Calculated properties

## Sr3Ca2As2Te2 [R-3m], V_Te× center, tellurium chemical potential at its upper limit
r2SCAN+rVV10 results
formation energy E_f: 4.7 eV

## Pr3Ag3Sb4 [I-43d], V_Ag× center, silver chemical potential at its upper limit
r2SCAN+rVV10 results
formation energy E_f: 0.4 eV

## Sr2TiGeO6 [Fm-3m], neutral O vacancy, O-rich
r²SCAN results
formation energy E_f: 5.1 eV

## Al2AsP [P-4m2], neutral Al vacancy, Al-rich
r²SCAN results
formation energy E_f: 5.0 eV

## FeRh2Zn [P4/mmm], V_Fe× center, iron chemical potential at its upper limit
r²SCAN results
formation energy E_f: 3.1 eV

## Sr4SnO6 [R-3c], neutral O vacancy, O-rich
r²SCAN results
formation energy E_f: 5.1 eV

## Li6Be2O5 [P-1], V_Be× center, beryllium chemical potential at its upper limit
r²SCAN results
formation energy E_f: 7.5 eV

## Y4O3N2 [Cmcm], neutral N vacancy, N-rich
r²SCAN results
formation energy E_f: 3.6 eV

## Ag2Ir2O7 [Fd-3m], neutral O vacancy, O-rich
r²SCAN results
formation energy E_f: 0.9 eV

## Pr2ScGaO6 [P2_1/c], V_O× center, oxygen chemical potential at its upper limit
r²SCAN results
formation energy E_f: 6.1 eV

## Ti2AlC [R-3m], V_Al× center, aluminum chemical potential at its upper limit
r²SCAN results
formation energy E_f: 2.7 eV

## Cs2BeSiTe4 [C2], neutral Si vacancy, Si-rich
r²SCAN results
formation energy E_f: 1.7 eV

## CsAgHfTe3 [P2_1/m], V_Ag× center, silver chemical potential at its upper limit
r2SCAN+rVV10 results
formation energy E_f: 0.6 eV

## Lu15Co16Ni17 [F-43m], V_Ni× center, nickel chemical potential at its upper limit
r²SCAN results
formation energy E_f: 0.2 eV

## Ru3Nb5O16 [P-42_1m], V_O× center, oxygen chemical potential at its upper limit
r²SCAN results
formation energy E_f: 4.3 eV

## PdHfS2 [P3m1], neutral S vacancy, S-rich
r2SCAN+rVV10 results
formation energy E_f: 0.8 eV